PBEsol gives the (11-20) face of ordered CsYS1.5Te0.5 (space group P3m1) (10.3 Å film) a conduction band minimum below the vacuum level of 2.23 eV.
PBEsol gives the (010) face of InSbTe4 (space group C2/m) (6.5 Å film) a conduction band minimum below the vacuum level of 4.75 eV.
HSE06 gives the (10-10) face of ordered Sn0.5Ge0.5 (space group P63mc) (11.2 Å film, hydrogen-capped) a conduction band minimum below the vacuum level of 3.78 eV.
LDA gives the (311) face of CaF2 (space group Fm-3m) (8.2 Å film) a conduction band minimum below the vacuum level of 1.79 eV.
LDA gives the (010) face of SrW2O6 (space group C2/m) (13.2 Å film) a conduction band minimum below the vacuum level of 4.91 eV.
r²SCAN predicts that the (110) face of Ta2SnO6 (space group C2/m) (10.6 Å film) has a conduction band minimum below the vacuum level of 4.32 eV.
HSEsol gives the (11-20) face of ordered K1.5Na1.5Bi (space group P3m1) (5.6 Å film) a conduction band minimum below the vacuum level of 2.14 eV.
HISS predicts that an ultrathin sheet of gamma-H4NI (2 layers) has a conduction band minimum below the vacuum level of 2.28 eV.
TASK gives the (010) face of BaScAuSe3 (space group P21/m) (4.1 Å film) a conduction band minimum below the vacuum level of 2.79 eV.
HSE06 predicts that an ultrathin sheet of TlOCl has a conduction band minimum below the vacuum level of 6.18 eV.
LDA predicts that the (11-20) face of KGeO6I (space group P312) (5.0 Å film) has a conduction band minimum below the vacuum level of 4.81 eV.
MS0 gives the (11-20) face of SrCrF6 (space group R-3m) (3.6 Å film) a conduction band minimum below the vacuum level of 6.66 eV.
PBEsol predicts that the (010) face of ordered PbSnSe0.5Te1.5 (space group C2/m) (8.9 Å film) has a conduction band minimum below the vacuum level of 3.94 eV.
PBEsol gives the (11-20) face of LiO (space group P-6m2) (6.2 Å film) a conduction band minimum below the vacuum level of 2.15 eV.
LDA gives the (010) face of In2S3 (space group P21/m) (13.6 Å film) a conduction band minimum below the vacuum level of 4.78 eV.
HISS+SOC gives the (010) face of Zn3SeTe2 (space group Cc) (18.8 Å film) a conduction band minimum below the vacuum level of 3.36 eV.